Simulation summary

r2SCAN with half a core hole run on a-InGaZnO4 at a low density of 5.53 g/cm³, O atom (neighbours Zn at 1.87 Å (which has 4 O), In at 2.06 Å (5 O), In at 2.13 Å (6 O)), defect-free, quenched sample 2, 1 eV broadening, energy scale calibrated to ZnO's measured peak (remark: not checked against measurements; a learned potential made the glass) finished: peak cross-section of the O K-edge absorption (1st of 3 peaks) = 1.02 Mb, peak cross-section of the O K-edge absorption (2nd of 3 peaks) = 0.85 Mb, peak cross-section of the O K-edge absorption (3rd of 3 peaks) = 0.82 Mb